Calculated properties

model 2 of the a-HfO$_2$/a-SiO$_2$ interface with a nearby oxygen vacancy, 0.6 Å into the amorphous SiO2 from interface 1, total charge 0, reaction: the O vacancy + H2 → 2 H on its cations; r²SCAN+rVV10 (remark: one path at one site in one model; the bonds that change differ from those named; not checked against measurements); barrier for the forward reaction 2.20 eV; activation energy for the reverse reaction, E$_a$,r 2.57 eV; reaction energy (negative = exothermic) -0.37 eV
Y-doped monoclinic HfO$_2$ (P21/c) with Y on 6.25% of cation sites and charge-compensating vacancies on 1.56% of O sites, lattice-matched to the polar phase's (001) plane under +2% biaxial strain, own minimum-energy orientation, cation disorder from a single Hf$_{30}$Y$_2$O$_{63}$ SQS; HSE06 on r²SCAN+rVV10 geometries (remark: not checked against measurements); E$_{HOMO}$ − E$_{HOMO}$(polar Pca2_1 film), anion-aligned 0.11 eV; anion-aligned conduction band edge, with the polar Pca21 film's conduction band edge as zero 0.23 eV
RuSi (Pm-3m), Be diffusion by exchange with a vacancy, replacing ruthenium, with a ruthenium-site vacancy as its partner; r2SCAN; QTAIM charge of Be in the ground-state configuration 1.53 e; magnetic moment of the beryllium atom in the minimum-energy configuration 0 Bohr magnetons; ground-state relaxation volume -7.3 Å^3; shortest Be-Si distance in the lowest-energy state 2.49 Å; shortest Be-Ru distance in the lowest-energy state 2.83 Å
AlN in the NaCl (B1) structure containing 4.17% calcium and 4.17% tin on the metal sites, cell and ions relaxed to zero stress, single Al$_{44}$Ca$_2$Sn$_2$N$_{48}$ SQS cell; HSE06 on r²SCAN+rVV10 geometries (remark: the same calculation in r2SCAN+rVV10 missed its lab check); energy relative to the wurtzite phase 338.3 meV per formula unit
nitrogen on the oxygen site with added fluorine near the interface of a-SiO$_2$ on a-InGaZnO$_4$, 3.0 Å into the a-InGaZnO$_4$ from interface 1; r2SCAN (remark: one site in one model; a metastable level in HSE06; the glass itself may hold the carrier; its depth differs with its charge; the same calculation in HSE06 missed its lab check); E$_t$ − E$_v$ (-1/-2), a-InGaZnO$_4$ 1.17 eV
hydroxylated α-Al$_2$O$_3$(0001) surface bearing 15.3 bridging OH per nm², reaction O-H* + SiH3Cl → O-SiH3* + HCl (first ligand exchange), 1.37 nm² supercell; HSE06-D3(BJ)//r²SCAN+rVV10; calculated band gap of the thin slab before the reaction step (surface states included) 5.65 eV; highest occupied level of the slab relative to the vacuum level before the reaction -6.32 eV; slab ε$_{LUMO}$ referenced to the vacuum level (before reaction) -0.67 eV; calculated energy gap of the reacted thin slab including surface states once any gaseous product has left 5.78 eV; post-reaction HOMO level of the slab relative to E$_{vac}$ (any gaseous by-product removed) -6.55 eV; lowest unoccupied eigenvalue of the final-state slab (E$_{vac}$ = 0, any gas-phase product removed) -0.77 eV
fluorite CaF$_2$, complex of a Na substitutional on Ca and a Ca monovacancy, in the lowest-lying minimum on its diffusion path; HSE06 (remark: the pair may not be bound; not checked against measurements); lowest principal elastic dipole moment at charge -3 and E$_F$ = E$_v$ (positive sign: defect expands the lattice) 14.1 eV; intermediate principal double-force moment of the defect (elastic dipole, positive = expansive), charge -3, Fermi level at the top of the valence band 14.3 eV; maximum principal elastic dipole, charge -3, E$_F$ − E$_{VBM}$ = 0 (positive for expansion) 14.3 eV
Si$_2$H$_6$* → 2 SiH$_3$* on Cp-precovered Mo(110) (2.3 Cp/nm²), surface cell area 1.75 nm²; rev-vdW-DF2 (remark: this method missed its lab check on clean surfaces' barriers; an adsorbed state may be short-lived; it may split as it lands; the path may rise further; only an estimate, as no saddle converged; the top lies below the separated reactants or products); reaction barrier measured from the adsorbed reactant -0.02 eV
gaseous ZrOF2, name: difluorooxozirconium; binary-encounter-Bethe (BEB) theory on G0W0 levels//ωB97X-D3(BJ) (remark: not checked against measurements); peak value of the total electron ionisation cross-section Q$_{ion}$ 8.35 Å²; position of the maximum in the electron ionisation cross-section 100 eV
As vacancy–H complex in the interface region of Al$_2$O$_3$ on the As-terminated (001) surface of In$_{0.5}$Ga$_{0.5}$As, at a depth of 1.1 Å in In$_{0.5}$Ga$_{0.5}$As, measured from interface 1 between its upper As-terminated (001) face and Al$_2$O$_3$; TASK (remark: one site in one model; one charge is only metastable; its depth differs with its charge; the same calculation in HSE06 missed its lab check); (+1/0) charge transition level above the VBM of In$_{0.5}$Ga$_{0.5}$As 0.90 eV
α-quartz SiO2 (P3221), N on O's site next to interstitial Na, charge +1, spin 1/2, about C1 symmetry, nucleus: O with 2 Si at 1.59 to 1.62 Å, 2.74 Å from the atom with the most spin; PBEsol on HSE06 geometries; a$_{iso}$(¹⁷O) -0.15 MHz; ¹⁷O anisotropic hfi parameter (A∥ − a)/2 -3.58 MHz; ¹⁷O quadrupole coupling constant -4.48 MHz; atomic spin population (Voronoi partitioning) 0.020 electrons
surface reaction CH$_3$OH_ads → CH$_3$_ads + OH_ads on Ir(111) with a Cl precoverage of 7.8 × 10¹⁴ atoms/cm², surface cell area 1.03 nm²; harmonic transition-state theory on RPBE//rev-vdW-DF2 (remark: the layer rearranges into a higher form than its reference, and a lower one may exist; the search may have missed a lower arrangement of the layer; a lower path, on which other bonds change too, may exist); log10 k$_b$ (s⁻¹ per site, unit coverages) at 300 °C -4.8
polar Pca2₁ Hf$_{0.25}$Zr$_{0.75}$O$_2$ containing Sc on 12.5% of cation sites together with compensating O-site vacancies on 3.12% of O sites, fully relaxed, one Zr$_{21}$Hf$_7$Sc$_4$O$_{62}$ SQS, uniform switching through the tetragonal P4_2/nmc structure; PBEsol (remark: not checked against measurements); end-point energy difference of the switching path (final minus initial) at fixed dopant arrangement 4.5 meV per formula unit; half the switched polarization along c 41.8 μC/cm²
hydroxylated monoclinic HfO2(-111), with 2.3 terminal OH and 2.3 bridging OH per nm², band of the C-H stretch of CH2 bonded to C and Ga (the lower in wavenumber of 2 such; one mode per cell) at the reacting site after the step O-H* + GaEt3 → O-GaEt2* + C2H6, 1.3 nm² cell; rev-vdW-DF2 (remark: such values missed their lab check in r2SCAN+rVV10; the product may have lower forms); harmonic normal-mode frequency 2870 1/cm
interstitial chlorine in an a-HfO$_2$ stack contacted on both sides by TiN(001) electrodes, at interface 1, 2.3 Å away from the last atomic plane of the electrode, 8.6×10¹³ cm⁻²; PBEsol (remark: one site in one model; the defect moves or rebonds away from this site; includes a wider rearrangement of the stack; not checked against measurements); formation energy with E$_F$ at the electrode Fermi level, relative to Cl$_2$ molecules -0.77 eV
an extra Ru atom in amorphous SrTiO3, charge 0, mean over cells' lowest sites; r2SCAN (remark: this method missed its lab check; a learned potential made the glass); nearest-neighbor distance of Ru 2.01 Å
third intermediate in the aqueous cleavage of the Si-N bond of Si(OSiH3)(NH2)2-NHSiH3 (a cluster model of silicon oxynitride) by HF with H3PO4, 3 further explicit waters, etchant at 1 mol/L, its parts already together, associative path; at this point: adduct; ωB97M-V/SMD//B3LYP-D4; Si-N Wiberg bond order (bond to the leaving group) 0.68; IAO charge on the central Si atom 1.79 e; intrinsic atomic orbital (IAO) charge of the departing nitrogen -1.20 e; WBI(Si–F, new bond) 0.46
gaseous TaCl5(py), name: pentachloro(pyridine)tantalum; G0W0@ωB97X-D3(BJ)//ωB97X-D3(BJ) (remark: not checked against measurements); electron binding energy of occupied level 19, numbered downward from the highest with degenerate levels taken together 21.6 eV; electron binding energy of occupied level 20, numbered downward from the highest with degenerate levels taken together 24.2 eV; electron binding energy of occupied level 21, numbered downward from the highest with degenerate levels taken together 24.3 eV; electron binding energy of occupied level 22, numbered downward from the highest with degenerate levels taken together 25.0 eV; electron binding energy of occupied level 23, numbered downward from the highest with degenerate levels taken together 25.3 eV; electron binding energy of occupied level 24, numbered downward from the highest with degenerate levels taken together 26.3 eV
clean (10-10) facet of GaN, ordered monolayer of the phosphonic acid C12H11O3P (R-PO(OH)2 → RPO3H* + H*, R = biphenyl-4-yl, H* on a surface anion), grafting density 2.43 molecules/nm², 2 per simulation cell; rev-vdW-DF2 (remark: this kind of calculation missed its lab check; such tilts were far too large; protons moved, so the layer isn't quite the equation's product); average chain tilt angle with respect to the surface normal 58 deg
Si-rich a-SiN:H with 13 at.% H (Si$_{52}$N$_{56}$H$_{16}$ model), reaction Si-N + HCl → Si-Cl + H-N of one molecule with one Si-N bond, one bond picked for low E$_{TS}$, r = 1.78 Å, attacked Si coordination: 3 N + 1 Si, leaving N coordination: 3 Si at 103°/113° to the bond; rev-vdW-DF2 on r²SCAN+rVV10 geometries (remark: barely checked against measurements; the glass is a bond-switching model; probably about 0.2 eV too low, to judge by coupled cluster on molecules; the attacked bond doesn't fully break); transition-state energy relative to the gas-phase molecule and pristine glass -0.25 eV; activation energy relative to the molecule's lowest-energy state next to the bond 0.14 eV
amorphous In-Zn mixed oxide with a molar In-to-Zn ratio of 1:2, In atom (bonded to 6 O at 2.08 to 2.33 Å), defect-free quenched configuration #7; r2SCAN (remark: such values missed their lab check, which had only other elements; a learned potential made the glass); ¹¹⁵In C_Q 274 MHz; η (EFG) 0.49
baddeleyite (O$_2$Zr), complex of an Al substitutional on Zr and an O monovacancy, charge +2, spin 1/2, on the O site with 3 Zr at a mean 2.09 Å, about C1 symmetry, nucleus: O with 1 Al at 1.85 Å and 2 Zr at 2.09 to 2.20 Å, 2.38 Å from the atom with the most spin; HSE06; p-orbital spin population in the atom's PAW sphere 0.101 electrons
α-PdCl$_2$(110) slab, reaction Pd* + Cl* + C2H6(g) → Pd(C2H5)* + HCl(g) at a top Pd atom (originally bonded to 4 Cl), 1.55 nm² surface cell; RPBE//r²SCAN+rVV10 (remark: not checked against measurements); ligand-uptake reaction energy 1.88 eV
ferroelectric orthorhombic (Pca2_1) Hf$_{0.5}$Zr$_{0.5}$O$_2$(111) sandwiched between short-circuited Pt(111) electrodes, 6 cation planes thick, ordered alloy, fcc Pt strained to fit the film, abrupt single-domain model, polarization counted from cubic fluorite, with 1/2 O added and 1/2 H added for each outermost cation at its top interface, polarized away from the top interface; PBEsol on r²SCAN+rVV10 geometries (remark: not checked against measurements; an electrode reconstructed; an electrode reconstructed in the reference capacitor; includes any change in the interface's reconstruction); energy of OH addition to the stoichiometric interface with respect to O$_2$ and H$_2$ at 0 K, uncorrected -1.97 eV per OH added
fluorinated (-111) surface of monoclinic ZrO$_2$ with 18.0 F atoms per nm², reaction Zr(tfac)2* + F* + Htfac(g) → Zr(tfac)3* + HF(g) (tfac = trifluoroacetylacetonate) at a top Zr atom (originally bonded to 6 F; already out on the surface, 6.4 Å from its lattice site), with surface reconstruction, 1.33 nm² surface cell; RPBE//r²SCAN+rVV10 (remark: not checked against measurements; crowded by its periodic images; includes a rearrangement of the surface; the surface has many rebuilt forms, and lower ones may exist; the surface is metastable, as it has a lower form); ligand-uptake reaction energy 1.20 eV
surface reaction RuH$_2$(PF$_3$)$_3$_ads → RuH(PF$_3$)$_3$_ads + H_ads on RuAl(110), Al/Ru termination; harmonic transition-state theory on RPBE//rev-vdW-DF2; log10 of the rate constant of the forward reaction in s⁻¹ at 200 °C 13.0; log10 of the rate constant of the forward reaction in s⁻¹ at 300 °C 13.0; log10 of the rate constant of the forward reaction in s⁻¹ at 400 °C 13.0; log10 k$_b$ (s⁻¹ per site, unit coverages) at 300 °C 10.7
CuAu-I ordered InGaAs2 (P-4m2), Ru on Ga's site, In and Ga in alternate (001) planes (the real alloy is mostly random), charge +1, atom: In with 4 As at 2.62 to 2.67 Å, 4.2 Å from the defect; HSE06 ΔSCF on r²SCAN geometries (remark: such values missed their lab check, which had only other elements; one k-point can split like atoms by about 0.3 eV); In 3d core-level shift (CLS) referenced to the ideal bulk crystal 0.16 eV
gaseous SbCl2(OiPr)⁻, doublet, anion of: dichloro(isopropoxo)antimony; ωB97X-D3(BJ); Hirshfeld partial charge on antimony 0.26 e; q$_{Hirshfeld}$ per Cl atom -0.46 e; Hirshfeld charge on the isopropoxide ligand -0.33 e; Hirshfeld spin density on Sb 0.82; spin population (Hirshfeld) of each chlorine atom 0.05; Hirshfeld fragment spin of the propan-2-olato ligand 0.07
CoSi2 (Fm-3m), interstitial Rh; PBEsol on r²SCAN geometries (remark: not checked against measurements; it pushes an atom of Co off its site); E$_{sol}$(Rh) vs. bulk Rh -0.81 eV
SiH$_3$Cl* → SiH$_2$Cl* + H* on Cl-precovered, Si-terminated Mo$_3$Si(110) (8.9 Cl/nm²), surface cell area 1.35 nm²; rev-vdW-DF2 (remark: the saddle has no imaginary mode on a rigid slab; the layer rearranges into a higher form than its reference, and a lower one may exist; DFT didn't follow the whole path); Si-H bond length in the transition state (breaking bond) 1.60 Å; total net Bader charge of the adsorbed species in the TS geometry 0.03 e; ΔE$_{ZPE}$‡ for the forward reaction 0.01 eV
amorphous Zr2Al2O7, reaction Al-O + H2 → Al-H + H-O of one molecule with one Al-O bond, at one 1.81 Å bond picked for a low transition state, with the attacked Al bonded to 5 O, and the leaving O to 1 Al and 2 Zr at angles of 101° and 125° to the bond; transition-state theory on r²SCAN+rVV10 (remark: not checked against measurements; a learned potential made the glass; other bonds change too; may be several orders of magnitude too high; the search is unsure in glasses with a metal; the attacked bond doesn't fully break; no tunnelling or back reaction); intrinsic rate constant at 25 °C with the molecule in place at the bond (log10 of the value in s⁻¹) 0.6; reaction rate per bond at 25 °C in equilibrium with a gas reservoir at 1 bar (log10 of the value in s⁻¹) -17.5
reaction TiCpCl3* → TiCpCl2* + Cl* on Al-terminated γ-TiAl(110) precovered with 7.3 CH3 per nm², surface cell area 1.37 nm²; optB88-vdW//rev-vdW-DF2 (remark: the same calculation in rev-vdW-DF2 missed its lab check on clean surfaces' barriers; the surface itself rearranges; the layer rearranges into a lower form than its reference; counts from the reactant's rearranged layer); reaction barrier measured from the adsorbed reactant 1.18 eV